Calculated properties

NbB2 [P6/mmm], Sn_i migration | r²SCAN (remark: not checked against measurements; the ideal crystal is unstable in this method) | migration energy in the (001) plane: 2.19 eV | upper limit on the migration energy for diffusion in all three dimensions: 4.91 eV | dissolution energy of Sn at the rate-limiting saddle point (reference: bulk tin): 15.07 eV | relative energy of the true interstitial configuration, referenced to the most stable configuration with the atom on a host site: 0.64 eV | migration barrier for purely interstitial diffusion, without occupying a host lattice site: 4.34 eV
near-interface Ga vacancy with added H in an amorphous HfO2/amorphous InGaZnO4 stack, 1.0 Å into the a-InGaZnO4 from interface 1 | TASK (remark: one site in one model; a metastable level in HSE06; the glass itself may hold the carrier; includes a wider rearrangement of the stack; an unsure charge correction; its depth differs with its charge; the same calculation in HSE06 missed its lab check) | thermodynamic transition level ε(+2/+1) relative to the valence band maximum of amorphous InGaZnO4: 0.07 eV
Cu on Ga's site near the interface of amorphous Al2O3 on amorphous InGa3Zn2O8, 0.4 Å into the amorphous InGa3Zn2O8 from interface 1, at a site bonded to 4 O | HSE (remark: one site in one model; this method missed its lab check) | isotropic 63Cu hyperfine splitting constant of the atom bearing the most spin density, in the +1 charge state: -380.0 MHz
aminated m-HfO2(001) with 3.8 NH2 and 3.8 OH per nm², all in bridging positions, recoil ejection of H from the surface, outermost H atom with 1 H-N bond to the surface, 5.673 eV recoil along the outward surface normal, 1.06 nm² cell, 0 K, single trajectory | r2SCAN molecular dynamics | atomic-sphere magnetic moment of the H at t = 1.75 fs: 0.00 Bohr magnetons | atomic-sphere magnetic moment of the H at t = 4.16 fs: 0.23 Bohr magnetons | atomic-sphere magnetic moment of the H at t = 7.81 fs: 0.34 Bohr magnetons | atomic-sphere magnetic moment of the H at t = 13.73 fs: 0.37 Bohr magnetons | atomic-sphere magnetic moment of the H at t = 20.73 fs: 0.38 Bohr magnetons | atomic-sphere magnetic moment of the H at t = 28.01 fs: 0.38 Bohr magnetons
parallel bilayer of CdI2-type PbCl2 midway between AbC AbC and AbC BcA stacking, site order: bottom to top, uppercase = anion | rev-vdW-DF2 (remark: not checked against measurements) | ΔE_stack vs. AbC AbC: 18.02 meV per unit cell | perpendicular distance between facing atomic planes of neighbouring layers: 2.912 Å
H-terminated Ge(100)-(2×1) (one H per dimer atom), Si atom (in C4H13N2Si; bonded to H and 2 N, and to Ge of the surface) of the adsorbed product of the step Ge-H* + SiH(NMe2)3 → Ge-SiH(NMe2)2* + HNMe2, surface coverage 0.78 nm⁻² | r2SCAN ΔSCF on r2SCAN+rVV10 geometries (remark: its lab check passed, but had no case like this; the product may have lower forms) | binding energy Eb of the silicon 2p3/2 level with respect to the vacuum level of the surface without adsorbates (calibrated to one measured line): 105.00 eV
amorphous InGaZnO4 capped with amorphous Al2O3, Zn atom (bonded to 3 O at 1.99 to 2.10 Å and 1 Ga at 2.46 Å; 1.8 Å from the defect's centre; 3.9 Å into the amorphous InGaZnO4 from the interface) at an O vacancy (charge 0; 3.9 Å into the amorphous InGaZnO4 from the interface) in a stack | HSE06 ΔSCF (remark: atoms' shifts narrowly missed their lab check; one small model of the interface; includes a wider rearrangement of the stack) | ΔEB(Zn 2p) referenced to the average line position inside the a-InGaZnO4 layer without the defect: -0.35 eV
SiO2 (amorphous, dried, strained and exposed Si, free OH: 1.4/nm²), surface Si atom (bonded to 4 O, and to O of the adsorbate; 1.5 Å below the adsorbate-free surface's top heavy atom) beside intact adsorbed SiPh(OMe)3, surface coverage 0.69 nm⁻² | HSE06 ΔSCF on r2SCAN+rVV10 geometries (remark: its lab check passed, but had no case like this; one small patch, and a learned potential made the glass; the surface is metastable, as it has a lower form; at best metastable, as a reacted form is lower) | binding energy Eb of the silicon 2p3/2 level with respect to the vacuum level of the surface without adsorbates (calibrated to one measured line): 109.50 eV | silicon 2p3/2 core-electron binding energy shift (ΔCEBE) from the same level in the substrate: 0.65 eV
single In adatom at a densely packed step edge of Ag(100) | transition-state theory on RPBE with r2SCAN+rVV10's prefactor (remark: the same calculation in r2SCAN+rVV10 missed its lab check on barriers) | hopping rate per path along the step edge, at its foot, at 25 °C: 4.3e+09 s⁻¹ | hopping rate per path along the step edge, at its foot, at 100 °C: 1.5e+10 s⁻¹ | hopping rate per path along the step edge, at its foot, at 250 °C: 6.1e+10 s⁻¹
the gas-phase ion-pair formation e⁻ + ZrCl2(NMe2) → ZrCl2⁻ + NMe2⁺ (rearranged) + e⁻ | r2SCAN-D4//ωB97X-D3(BJ) (remark: not checked against measurements) | Eth (thermochemical, 0 K): 8.63 eV
rutile-structured SnO2(110) after surface fluorination to 9.3 F/nm², reaction Sn* + F* + Htfac(g) → Sn(tfac)* + HF(g) (tfac = trifluoroacetylacetonate) at a top Sn atom (originally bonded to 5 O and 1 F), 1.29 nm² slab cell | RPBE//r2SCAN+rVV10 (remark: not checked against measurements; sensitive to the slab's thickness) | ΔE of ligand uptake: 1.41 eV
periclase (MgO), N–N complex (N_O–N_O), charge +3, spin 1/2, about C2v symmetry, nucleus: O with 6 Mg at 2.09 to 2.12 Å, 2.83 Å from the atom with the most spin | r2SCAN on HSE06 geometries | e²qQ/h for ¹⁷O: -0.43 MHz | N↑ − N↓ in the atom's Voronoi cell: -0.001 electrons
amorphous InGaZnO_x (In/Ga/Zn molar ratio 2/1/2), In atom (bonded to 5 O; 2.57 Å from the defect) at interstitial H (charge -1; as a hydroxyl; nearest metals In at 2.6 Å, Zn at 2.6 Å, Zn at 2.6 Å, In at 2.7 Å and In at 2.8 Å) | r²SCAN (remark: such values missed their lab check, which had only other elements; a learned potential made the glass; it may ionize in a larger cell; metals trap two of the electrons, and in HSE06 such forms are almost never as stable as charge +1) | indium-115 quadrupolar coupling C_Q: 48 MHz | asymmetry parameter η of the electric field gradient tensor: 0.13
CH3O/Ir(211) with 1.6 acac nm⁻² preadsorbed, 1.82 nm² cell, acac: acetylacetonate | rev-vdW-DF2 (remark: the layer has a lower arrangement that the search missed; the search may have missed a lower arrangement of the layer) | nearest surface Ir distance from adsorbate O: 2.09 Å | C–H bond length in the adsorbate: 1.10 Å | C–O bond length in the adsorbate: 1.44 Å
4H-SiC, F–vacancy complex (F_C–Vac_Si), 4H polytype, charge -2, C1 but nearly Cs symmetry, atom: the defect's F, with 1 Si as neighbours | PBEsol at r2SCAN's lattice | Einstein frequency along the stiffest axis (all other atoms fixed): 578 cm-1
rutile TiO2 [P4_2/mnm], substitutional Zn on the Ti site (Zn_Ti), spin state with total moment 1 μB for defect charge -1 and 0 μB for defect charge -2 | HISS (remark: one charge is never the lowest (negative U); depends on the cell's size; such barriers missed their lab check, and real ones can be far lower) | classical electron trapping barrier from configuration-coordinate potential energy curves, defect charge -1 before capture: 0.55 eV
B-O bond breaking by aqueous HF etchant in a B(OH)2-OSi(OH)3 cluster model of BSG (borosilicate glass), plus 6 explicit H2O, etchant conc. 1 M, proceeding associatively | ωB97M-V/SMD//B3LYP-D4 (remark: this method missed its lab check) | gas-phase electronic energy component of the Gibbs free energy of activation at 25 °C: -48.8 kJ mol⁻¹ | ΔΔG‡_solv (continuum model, 25 °C): 7.0 kJ mol⁻¹ | zero-point energy contribution to the Gibbs free energy of activation at 25 °C: 18.2 kJ mol⁻¹ | thermal enthalpy correction to ΔG‡ (excluding ZPE) at 25 °C: -5.9 kJ mol⁻¹ | -TΔS term in the Gibbs free energy barrier at 25 °C: 69.6 kJ mol⁻¹
bilayer of GaSe-type In2SeTe (Se-In-In-Te from the bottom) midway between AbbA BccB and AbbA CaaC stacking, site order: bottom to top, uppercase = anion | HSE06-D3(BJ) on r2SCAN+rVV10 geometries (remark: not checked against measurements) | Δφ (electrostatic potential in vacuum, above minus below): 520.8 mV
bixbyite In2O3 [Ia-3], N–Zn complex (N_O–Zn_In), charge +1, spin 1/2, on the In site with 6 O at a mean 2.19 Å, about C1 symmetry, nucleus: O with 1 N at 1.37 Å, 1 Zn at 2.15 Å and 1 In at 2.49 Å, 1.37 Å from the atom with the most spin | HSE | ¹⁷O A_iso: -29.4 MHz | ¹⁷O anisotropic HFCC A_aniso (A∥ = A_iso + 2A_aniso): -44.3 MHz | e²qQ/h for ¹⁷O: -11.0 MHz | ηQ: 0.76 | N↑ − N↓ in the atom's Voronoi cell: 0.243 electrons | integrated s spin density inside the atomic PAW sphere: 0.005 electrons
wurtzite AlN [P63mc], Zr on Al's site next to interstitial H, charge -1, Cs symmetry | PBEsol at r2SCAN's lattice | average distance between the defect H atom and 2 neighboring Al atoms: 1.786 Å
a-GaZnO (Ga:Zn = 1:1), O atom (bonded to 2 Ga and 1 Zn; 3.18 Å from the defect) at an O vacancy holding one H (charge -1; as H on metal; the missing O was bonded to 1 Ga and 3 Zn; nearest metals Zn at 1.7 Å, Zn at 1.9 Å, Ga at 2.2 Å, Zn at 2.6 Å and Ga at 3.2 Å) | r²SCAN (remark: such values missed their lab check; a learned potential made the glass; metals trap two of the electrons) | ¹⁷O quadrupolar coupling constant C_Q: 5.23 MHz | asymmetry parameter η of the electric field gradient tensor: 0.64
quartz-type GeO2, N–N complex (N_O–N_O), lowest formation energy configuration for each q | HSE (remark: the pair may not be bound; its two charges lie on unlike sites or axes; not checked against measurements) | defect level E(0/-2) − Ev, hydrostatic strain with ΔV/V₀ = -1.5%: 4.310 eV | defect level E(0/-2) − Ev, hydrostatic strain with ΔV/V₀ = +1.5%: 4.214 eV | ε(0/-2) − E_VBM at -2% biaxial (001) strain: 4.376 eV | ε(0/-2) − E_VBM at +2% biaxial (001) strain: 4.113 eV | (0/-2) charge transition level above the VBM at -1% strain under uniaxial stress along [100], most favorable defect orientation: 4.325 eV | (0/-2) charge transition level above the VBM at +1% strain under uniaxial stress along [100], most favorable defect orientation: 4.271 eV
a single Al adatom at an A step (with a square microfacet) of Pd(111) | GGA-PBEsol (remark: the adatom is metastable, as it's lower once it enters or rearranges the surface) | adsorption energy difference between the foot of the step and the terrace (step minus terrace, negative if the step is favored): -1.122 eV
reaction Ru(C6H6)(tmm)(g) + 10 HCHO(g) → Ru(s) + 5 C2H2(g) + 10 CO(g) + 11 H2(g), tmm: trimethylenemethane | CCSD(T) with measured sublimation enthalpies | 298 K reaction enthalpy: 8.79 eV
amorphous In-Ga-Zn oxide (In:Ga:Zn = 3:1:1), O atom (bonded to 2 In, 1 Ga and 1 Zn; 3.23 Å from the defect) at an O vacancy with one H 2.9 Å away (charge -1; as H on metal; the missing O was bonded to 2 In, 1 Ga and 1 Zn; the metals nearest to the vacant site are Ga at 1.4 Å, In at 2.0 Å, In at 2.2 Å, Zn at 2.4 Å and Ga at 3.2 Å) | r²SCAN (remark: such values missed their lab check; a learned potential made the glass; the structure isn't a minimum in HSE06; it may ionize in a larger cell; metals trap two of the electrons, and in HSE06 such forms are almost never as stable as charge +1) | ¹⁷O quadrupolar coupling constant C_Q: 3.27 MHz | asymmetry parameter η of the electric field gradient tensor: 0.67
Pt at the Σ5 (210)[001] symmetric tilt grain boundary in bcc Mo, substituting for Mo 0.3 Å from the boundary plane, one solute atom per 0.89 nm² | r²SCAN (remark: this method missed its lab check) | segregation energy ΔE_seg from a bulk Mo substitutional site (negative if bound): -1.20 eV
HfO2 on Ge(001), Ge atom (bonded to 3 Ge at 2.51 to 2.61 Å; 0.0 Å from the defect's centre; 0.2 Å into the Ge from the interface) at a Ge dangling bond (backed by three Ge) (charge -1; 0.2 Å into the Ge from the interface) in a stack | HSE06 ΔSCF (remark: atoms' shifts narrowly missed their lab check; one small model of the interface) | Ge 2p binding energy shift with respect to the average in the interior of defect-free germanium: -0.92 eV
NiSi [Pnma], randomly placed Nb atoms on Ni sites, 12.0 per 100 lattice sites, or 24% of the Ni sites | GGA-PBEsol (remark: the lattice partly rebuilt itself on relaxing; a cell changed shape, which a film might not allow; not fully relaxed) | root mean square deviation (RMSD) of atomic positions from the lattice sites: 0.43 Å | ε₁,max over all cells, relative to the perfect crystal at equal volume, ±2 points: 8.1 %
ligand redistribution MoH2Cl2(g) + BH3(g) → MoH3Cl(g) + BH2Cl(g) | PW6B95-D3(BJ)//ωB97X-D3(BJ) (remark: not checked against measurements) | heat of reaction ΔH at 298 K: 52.7 kJ mol⁻¹
beta-Ga2O3 [C2/m], Pd on Ga's site, charge 0, spin 1/2, on the Ga site with 6 O at a mean 2.00 Å, about C1 symmetry, nucleus: O with 3 Ga at 1.88 to 2.10 Å and 1 Pd at 2.06 Å, 2.06 Å from the atom with the most spin | PBEsol on HSE06 geometries | ¹⁷O A_iso: -19.6 MHz | ¹⁷O anisotropic HFCC A_aniso (A∥ = A_iso + 2A_aniso): -5.03 MHz | e²qQ/h for ¹⁷O: -2.88 MHz | N↑ − N↓ in the atom's Voronoi cell: 0.028 electrons
reaction W(CH3)6* → W(CH3)5* + CH3* on Si-terminated tetragonal WSi2(112) precovered with 6.4 Cl per nm², slab cell with a surface area of 1.24 nm² | r2SCAN+rVV10//rev-vdW-DF2 (remark: the same calculation in rev-vdW-DF2 missed its lab check on clean surfaces' barriers; the surface itself rearranges; an adsorbed state may be short-lived; only a state on top of the layer, and a chemisorbed one may have been missed; the layer has a lower arrangement that the search missed; the layer rearranges into a higher form than its reference, and a lower one may exist; may include a further rebuilding of the surface; no saddle, as the path falls straight to the products; further bonds break past the saddle; the top lies below the separated reactants or products) | energy of the highest point on the proposed path relative to the adsorbed reactant: -0.01 eV
Si(001)–Si4O5N2 interface, Si atom (bonded to 1 H at 1.49 Å and 3 Si at 2.29 to 2.34 Å; bonded to the added H; 0.9 Å into the Si from the interface) at interstitial H (charge -1; 1.0 Å into the Si from the interface) in a stack | r2SCAN ΔSCF on HSE06 geometries (remark: atoms' shifts narrowly missed their lab check; one small model of the interface; a bond of the stack has broken; the frozen core made Si's shifts 12% too large in test molecules) | Si 2p binding energy shift with respect to the average in the interior of defect-free silicon: -0.61 eV